Cu3O (space group P-31m)
functional: GGA-PBEsol
calculated band gap: 0.0 eV

beta-BaZrP2O8
functional: r²SCAN
calculated band gap: 4.5 eV

Ag2ZnSiS4 (space group Pmn2_1), -2% (001) biaxial strain
functional: r²SCAN
calculated band gap: 1.9 eV
experiment: unstrained Ag2ZnSiS4 (monoclinic, Pc): band gap 3.28 eV (direct)

LiScCuAl (space group F-43m), lattice parameters set to LiScAuAl values
functional: rev-vdW-DF2
calculated band gap: 0.0 eV

Co2SiGe2 (space group P-3m1)
functional: LDA
calculated band gap: 0.0 eV

Li4OI2 (space group I4/mmm)
functional: HSE
calculated band gap: 5.5 eV

Hf6TeSe3 (space group Amm2)
functional: MGGAC
calculated band gap: 0.0 eV

Sc4Se3STe2 (space group C2)
functional: LDA
calculated band gap: 0.2 eV

AlPGeS (space group P3m1)
functional: DD-RSH-CAM
calculated band gap: 1.9 eV

Mg2Cd2SSe3 (space group P3m1)
functional: HSE
calculated band gap: 2.3 eV

PdPtAl4 (space group P4/mmm)
functional: HSEsol
calculated band gap: 0.0 eV

Au2In2Sb (space group P-3m1), uniaxial strain ∥ [11-20]: -3%
functional: r²SCAN
calculated band gap: 0.0 eV

Ba2TiPtO6 (space group Fm-3m), lattice parameters set to Ba2ZrPtO6 values
functional: r²SCAN
calculated band gap: 1.0 eV

MgHg7SSe7 (space group P3m1)
functional: B3PW91
calculated band gap: 0.3 eV

KNaCu2Se2 (space group P-3m1)
functional: r²SCANh
calculated band gap: 1.2 eV

MgV2S5O (space group Cm)
functional: HSE
calculated band gap: 1.7 eV